First-principles data

Within r²SCAN, an In atom (bonded to 6 O; 2.56 Å from the defect) at interstitial H (charge -1; as a hydroxyl; nearest metals Ga at 2.5 Å, In at 2.6 Å, Zn at 2.6 Å, Zn at 3.0 Å and In at 3.1 Å) in a-In–Ga–Zn–O with cation ratio In:Ga:Zn = 3:2:1 (remark: not checked against measurements; a learned potential made the glass; it may ionize in a larger cell; metals trap two of the electrons, and in HSE06 such forms are almost never as stable as charge +1; includes a lasting rearrangement of the glass; without the cell's charged background, about 0.2 eV higher per unit of positive charge; with the core hole its sign may differ) is found to have an In 1s binding energy shift without final-state effects, relative to the In average in the defect-free film of 0.28 eV and an initial-state In 1s core-level binding energy shift relative to the same atom in the defect-free structure of 0.11 eV.
Within r²SCAN, an In atom (with a share of the trapped electrons; neighbours O at 2.20, 2.28, 2.29, 2.30 and 2.47 Å; nearest metal Zn at 2.68 Å; 2.16 Å from the defect) at an O vacancy holding one H (charge -1; as H on metal; the missing O was bonded to 1 In and 3 Zn; nearest metals Zn at 1.9 Å, Zn at 2.0 Å, Zn at 2.1 Å, In at 2.2 Å and Zn at 3.1 Å) in amorphous oxide of In and Zn in the atomic ratio 1:3 (remark: not checked against measurements; a learned potential made the glass; it may ionize in a larger cell; metals trap two of the electrons, and in HSE06 such forms are almost never as stable as charge +1; without the cell's charged background, about 0.2 eV higher per unit of positive charge; with the core hole its sign may differ) is found to have an In 1s binding energy shift without final-state effects, relative to the In average in the defect-free film of 0.01 eV and an initial-state In 1s core-level binding energy shift relative to the same atom in the defect-free structure of 0.12 eV.
Within r²SCAN, an In atom (bonded to 5 O; 3.82 Å from the defect) at an O vacancy holding two H (charge +2; as one H on metal and a hydroxyl; the missing O was bonded to 2 In and 2 Zn; nearest metals In at 1.9 Å, Zn at 2.1 Å, Zn at 2.2 Å, In at 2.6 Å and Zn at 3.7 Å) in a-In–Ga–Zn–O with cation ratio In:Ga:Zn = 5:1:3 (remark: not checked against measurements; a learned potential made the glass; without the cell's charged background, about 0.2 eV higher per unit of positive charge; with the core hole its sign may differ) is found to have an In 1s binding energy shift without final-state effects, relative to the In average in the defect-free film of 0.07 eV and an initial-state In 1s core-level binding energy shift relative to the same atom in the defect-free structure of -0.01 eV.
Within r²SCAN, an In atom (bonded to 6 O; 3.94 Å from the defect) at interstitial H (charge -1; as a hydroxyl; nearest metals Zn at 2.4 Å, Zn at 2.4 Å, In at 2.6 Å, In at 2.7 Å and Zn at 2.7 Å) in amorphous In-Zn oxide (In:Zn = 1:2) (remark: not checked against measurements; a learned potential made the glass; it may ionize in a larger cell; metals trap two of the electrons, and in HSE06 such forms are almost never as stable as charge +1; includes a lasting rearrangement of the glass; without the cell's charged background, about 0.2 eV higher per unit of positive charge; with the core hole its sign may differ) is found to have an In 1s binding energy shift without final-state effects, relative to the In average in the defect-free film of 0.23 eV and an initial-state In 1s core-level binding energy shift relative to the same atom in the defect-free structure of -0.21 eV.
Within r²SCAN, an In atom (bonded to 6 O; 3.45 Å from the defect) at an O vacancy holding one H (charge +1; as H on metal; the missing O was bonded to 3 In and 1 Zn; nearest metals In at 2.0 Å, Zn at 2.3 Å, In at 2.4 Å, In at 2.5 Å and Zn at 2.8 Å) in a-In–Ga–Zn–O with cation ratio In:Ga:Zn = 2:1:3 (remark: not checked against measurements; a learned potential made the glass; without the cell's charged background, about 0.2 eV higher per unit of positive charge; with the core hole its sign may differ) is found to have an In 1s binding energy shift without final-state effects, relative to the In average in the defect-free film of 0.08 eV and an initial-state In 1s core-level binding energy shift relative to the same atom in the defect-free structure of -0.03 eV.
An In atom (bonded to 6 O; 3.66 Å from the defect) at interstitial H (charge -1; as H on metal; nearest metals Zn at 1.6 Å, Zn at 2.2 Å, Zn at 2.7 Å, In at 2.8 Å and Zn at 3.0 Å) in amorphous In-Zn oxide (In:Zn = 2:1) was studied in r²SCAN (remark: not checked against measurements; a learned potential made the glass; usually not the lowest form at this charge; includes a lasting rearrangement of the glass; without the cell's charged background, about 0.2 eV higher per unit of positive charge; with the core hole its sign may differ), where its In 1s binding energy shift without final-state effects, relative to the In average in the defect-free film equals -0.15 eV and its initial-state In 1s core-level binding energy shift relative to the same atom in the defect-free structure equals -0.08 eV.
An In atom (bonded to 6 O; 3.42 Å from the defect) at an O vacancy holding two H (charge 0; as two H on metals; the missing O was bonded to 3 In and 1 Ga; nearest metals Ga at 2.1 Å, In at 2.2 Å, In at 2.2 Å, In at 2.3 Å and In at 3.6 Å) in amorphous oxide of In and Ga in the atomic ratio 3:1 was studied in r²SCAN (remark: not checked against measurements; a learned potential made the glass; with the core hole its sign may differ), where its In 1s binding energy shift without final-state effects, relative to the In average in the defect-free film equals 0.10 eV and its initial-state In 1s core-level binding energy shift relative to the same atom in the defect-free structure equals 0.07 eV.
Within r²SCAN, an In atom (bonded to 5 O; 3.37 Å from the defect) at an O vacancy holding two H (charge +2; as one H on metal and a hydroxyl; the missing O was bonded to 4 Zn; nearest metals Zn at 1.9 Å, Zn at 2.0 Å, Zn at 2.2 Å, Zn at 2.4 Å and Zn at 2.7 Å) in amorphous oxide of In and Zn in the atomic ratio 1:5 (remark: not checked against measurements; a learned potential made the glass; without the cell's charged background, about 0.2 eV higher per unit of positive charge; with the core hole its sign may differ) is found to have an In 1s binding energy shift without final-state effects, relative to the In average in the defect-free film of 0.20 eV and an initial-state In 1s core-level binding energy shift relative to the same atom in the defect-free structure of 0.01 eV.
An In atom (bonded to 6 O; 3.80 Å from the defect) at interstitial H (charge -1; as H on metal; nearest metals Zn at 1.6 Å, In at 1.9 Å, Zn at 2.2 Å, In at 3.2 Å and In at 3.2 Å) in amorphous oxide of In and Zn in the atomic ratio 1:1 was studied in r²SCAN (remark: not checked against measurements; a learned potential made the glass; usually not the lowest form at this charge; without the cell's charged background, about 0.2 eV higher per unit of positive charge; with the core hole its sign may differ), where its In 1s binding energy shift without final-state effects, relative to the In average in the defect-free film equals -0.22 eV and its initial-state In 1s core-level binding energy shift relative to the same atom in the defect-free structure equals -0.05 eV.
Within r²SCAN, an In atom (bonded to 6 O; 2.65 Å from the defect) at interstitial H (charge +1; as a hydroxyl; nearest metals Ga at 2.4 Å, In at 2.6 Å, Zn at 2.9 Å, In at 3.1 Å and In at 3.2 Å) in amorphous In-Ga-Zn oxide (In:Ga:Zn = 5:1:6) (remark: not checked against measurements; a learned potential made the glass; without the cell's charged background, about 0.2 eV higher per unit of positive charge; with the core hole its sign may differ) is found to have an In 1s binding energy shift without final-state effects, relative to the In average in the defect-free film of -0.21 eV and an initial-state In 1s core-level binding energy shift relative to the same atom in the defect-free structure of -0.17 eV.
Within r²SCAN, an In atom (bonded to 5 O; 2.94 Å from the defect) at an O vacancy (charge 0; the missing O was bonded to 4 In; nearest metals In at 1.8 Å, In at 1.9 Å, In at 2.2 Å, In at 2.9 Å and In at 3.5 Å) in a-In2O3 (remark: not checked against measurements; a learned potential made the glass; it may ionize in a larger cell; with the core hole its sign may differ) is found to have an In 1s binding energy shift without final-state effects, relative to the In average in the defect-free film of 0.49 eV and an initial-state In 1s core-level binding energy shift relative to the same atom in the defect-free structure of 0.18 eV.
Within r²SCAN, an In atom (bonded to 6 O; 3.11 Å from the defect) at interstitial H (charge -1; as H on metal; nearest metals In at 1.7 Å, In at 2.5 Å, In at 3.1 Å, In at 3.3 Å and In at 3.4 Å) in amorphous oxide of In and Zn in the atomic ratio 5:1 (remark: not checked against measurements; a learned potential made the glass; usually not the lowest form at this charge; includes a lasting rearrangement of the glass; without the cell's charged background, about 0.2 eV higher per unit of positive charge; with the core hole its sign may differ) is found to have an In 1s binding energy shift without final-state effects, relative to the In average in the defect-free film of -0.06 eV and an initial-state In 1s core-level binding energy shift relative to the same atom in the defect-free structure of 0.08 eV.